* monoclinic Mo1 Nb10 (001) (C2/m), 18.5 Å thick film: MACE-MPA-0 (machine-learned potential) surface energy 2.50 J/m²
* BaAg2InSe4 (I-42m), neutral Ba vacancy, 32-atom cell: LDA (remark: doubtful: the average over energy may be far from the value at the Fermi level itself, and can even change the other way) density of states within about 0.4 eV of the Fermi level 0.427 states/eV per atom
* monoclinic As1 S5 Sc6 (010) (C2/m), 16.5 Å thick film: BEEF-vdW density of states within about 0.2 eV of the Fermi level 0.508 states/eV per atom
* tetragonal Mg1 Pd4 Si3 Sr2 (P-4m2), neutral magnesium on the silicon site (5-fold site), relative to the pure elements, supercell of 40 atoms: r²SCAN formation energy 0.53 eV
* orthorhombic Al3 Ta1 Ti2 (Cmmm): PBEsol elastic Debye temperature 462.6 K
* monoclinic ordered BeHg0.5Zn0.5S2 (010) (Cm), 9.2 Å thick film: r²SCAN electron affinity 3.61 eV
* trigonal As2 Hf1 Ni2 (P-3m1): HSE06 density of states within about 0.4 eV of the Fermi level 0.386 states/eV per atom
* PuOF (P4/nmm), (100) surface, 3.9 Å film: SevenNet-l3i5 (machine-learned potential) surface energy 0.52 J/m²